DFT results

According to r2SCAN-D4//ωB97X-D3(BJ), the gas-phase dissociation ReF5 → ReF4 + F (remark: not checked against measurements) has a bond dissociation energy at 0 K of 4.25 eV.
According to ωB97M-V/SMD//B3LYP-D4, the aqueous cleavage of the Zr-N bond of Zr(OH)3-NHZr(OH)3 (a cluster model of the oxidised surface of a nitride of Zr) by acid hydrolysis with H3O⁺ (3 further explicit waters, etchant at 1 mol/L, hydrolysis) (remark: this method missed its lab check; includes the metal's uptake of water; the metal may hold too few waters; forms with a further bridge, which can be much lower, were left out) has a Gibbs free energy of the reactant complex relative to the separated reactants at 25 °C of -164.8 kJ/mol and a ΔG of the product complex vs. separated reactants (25 °C) of -184.6 kJ/mol.